Computed values

| Formula | Symmetry | System | Functional | Remark | Result |
|---|---|---|---|---|---|
| InGaAl2SbAs3 | Cm | - | OFR2 | doubtful: it includes the strain energy of another functional's geometry | E_form -0.12 eV/atom |
| Zr2V2SnGe | Imma | - | optB88-vdW | - | calculated bandgap 0.00 eV |
| SrNb2Se6 | C2/m | - | DFT-PBEsol | - | V/N 28.4 Å³/atom |
| ZrMoN | P4/nmm | pressure: 16 GPa | DFT-PBEsol | - | average DOS within approximately ±0.2 eV of the Fermi level 0.403 states/eV per atom |
| TaNO | C2/m | biaxially strained by +1.2% in the (100) plane | PET-OMAD-S (machine-learned potential) | - | ΔE vs. the undeformed cell 4.117 meV atom⁻¹; mean in-plane stress (negative in compression) 4.074 GPa |
| CdZn4O5 | I-4m2 | - | DFT (LDA) | doubtful: the gap is so narrow that the bands may be inverted | mh* (harmonic average over directions) 0.208 m0 |
| Zn6S5Te | Cm | - | PET-OMat-S (machine-learned potential) | - | V/N 21.7 Å³/atom |
| LaZnGa | Ima2 | - | DFT-r2SCAN | - | E_form -0.60 eV/atom |